First-principles data

Q: What does SCAN0 give for ferroelectric LiTaO$_{3}$ (-1.6% biaxial strain in the (10-10) plane)?
A: The calculated energy gap is 6.45 eV.
Experiment gives unstrained LiTaO3 (R3c) a band gap of 4.7 eV.

Q: What does r2SCAN meta-GGA give for tetragonal FeCd$_{2}$Ag (space group P4/mmm, No. 123) (+2% biaxial strain in the (001) plane)?
A: The net magnetic moment μ is 0.71 μB/atom.